Simulation summary

r²SCAN+rVV10 predicts that scandium osmium chloride (Sc4OsCl4) (C2/c) has a largest Brillouin figure n⁷p²/ρv of 5633.5 10⁻⁹ m² s/kg, a change of the mean refractive index with pressure of 33.61 10⁻³ per GPa, a largest stress-optic coefficient of 28.8 per TPa and a largest acousto-optic figure of merit for longitudinal sound of 126.57 10⁻¹⁵ s³/kg.
r²SCAN+rVV10 predicts that weberite-type Na2Te2O7 has a largest Brillouin figure n⁷p²/ρv of 92.0 10⁻⁹ m² s/kg, a change of the mean refractive index with pressure of -3.79 10⁻³ per GPa, a largest stress-optic coefficient of 4.92 per TPa and a largest acousto-optic figure of merit for longitudinal sound of 3.13 10⁻¹⁵ s³/kg.